Calculated properties

At the DFT (PBEsol) level, orthorhombic TaMoCo2 [#65] shows a D_calc of 12.56 g cm⁻³, an average distance from each atom to its closest neighbor of 2.624 angstrom, an a-axis length of 5.348 angstrom, a cell length b of 7.248 angstrom, a unit cell dimension c of 2.693 angstrom and an average distance from the Co site to its 12 nearest neighbors of 2.644 angstrom.

According to DFT (r2SCAN), 3R-YCuO2 (+2% biaxial strain in the (11-20) plane) has an elastic strain energy of 9.895 meV atom⁻¹ and an average of the two in-plane principal stresses (tension taken as positive) of 5.095 GPa.

At the r²SCAN+D3(BJ) level, trigonal ZrMo3S6Te2 [#156] shows a V/N of 21 A^3/atom.

At the DFT (r2SCAN) level, PbZn3Se2Te2 [Amm2] shows a computed lowest direct band-gap energy E_dir of 1.611 eV.